With r2SCAN, we obtain for Pb2TiVO6 in I4mm, #107 a formation energy of -2.34 eV/atom. With phonons alone in r²SCAN, at 300 K, we obtain for ScV3B8 in P6/mmm, #191 a mean free path of electrons at 300 K in r2SCAN of 11.7 nm. Calculations on α-sodium vanadium trioxide with r2SCAN yield a net magnetic moment of 0.00 μB/atom. Calculations on Ga5AsN6 in Cmc21 with r²SCAN+rVV10 yield a calculated least direct gap of 2.11 eV. Calculations on HgZnSeS in I212121, #24 with DD-r²SCANH with spin-orbit coupling yield an excess of the least direct gap over the band gap by DD-r2SCANH of 0.00 eV. Calculations on MgZn7Pd2O10 in Pmm2 with r2SCAN yield a volume of 12.0 Å³/atom. With r2SCAN, we obtain for HfZr3N4 in Pm-3m, #221 a volume of 11.9 Å³/atom. Calculations on ScHf2Ir2PtBiSb2 in Imm2 with r2SCAN yield a bulk modulus of 145 GPa. Calculations on Pr2BC2 in C2/m, #12 with r2SCAN yield a formation energy of -0.42 eV/atom. With HSE06, we obtain for Au2InAlTe4 in I-4, #82 a calculated least direct gap of 0.57 eV. With HSE06 with independent particles, we obtain for NaLaPt2O6 in P21/m, #11 a Abbe number on HSE06's bands of 13.6, an electronic permittivity by independent particles on HSE06's bands of 5.62 and an absorption coefficient at 193 nm on HSE06's bands of 106.43 per μm. Calculations on GeSi7C8 in C2, #5 with PBEsol, with HSE06's band energies (remark: not converged) yield a hole mobility from full matrix elements, along the best axis of 280 cm²/(V s). With vdW-DF3-opt2, we obtain for Cs2Cl in P4/mmm, #123 a volume of 59.8 Å³/atom. With r2SCAN, we obtain for TlSe in Fm-3m a spin polarisation of the current, negative for the minority spin of 0.00 %, a lowest plasma frequency of any direction of 6.13 eV, a highest plasma frequency of any direction of 6.13 eV, a resistivity times mean free path of 11.4 10⁻¹⁶ Ω m², a resistivity times mean free path, along the best axis of 11.4 10⁻¹⁶ Ω m² and a resistivity times mean free path, along the worst axis of 11.4 10⁻¹⁶ Ω m². Calculations on BaBi3O4SeI in P4/nmm, #129 with r2SCAN yield a density of 7.89 g/cm³, an energy above competing phases of 39 meV/atom and a cohesive energy of 3.88 eV/atom. Calculations on Pb2MgS3 in P4/mmm, #123 with r²SCAN+rVV10 yield a volume of 23.9 Å³/atom. Calculations on SrAg4Au in P-6m2, #187 with PBEsol yield a density of 9.54 g/cm³, an energy above competing phases of -1 meV/atom and a states at Fermi level of 0.36 per eV per atom. Calculations on VBO4 in I-4, #82 with r2SCAN yield a density of 2.49 g/cm³, an energy above competing phases of 16 meV/atom and a cohesive energy of 6.16 eV/atom. With r2SCAN, we obtain for the Mo6IrGe(111) surface in Pm-3, #200 a surface energy of 2.95 J/m2. Calculations on Ti3Pt2CuO in Fd-3m with PBEsol yield a formation energy of -1.29 eV/atom. With r²SCAN, from the Fermi surface, we obtain for HfGe in Cmcm, #63 a mean plasma frequency of 3.77 eV. Calculations on Fe4Sb2O(CO2)2F20 in P1, #1 with r²SCAN+U+rVV10 yield a density of 3.51 g/cm³ and an energy above competing phases of 39 meV/atom. With r2SCAN, we obtain for ThTiO4 in I41/a, #88 a bulk modulus of 176 GPa. Calculations on CaO2 (calcium dioxide) in Pa-3, #205 with r2SCAN yield a volume of 13.2 Å³/atom.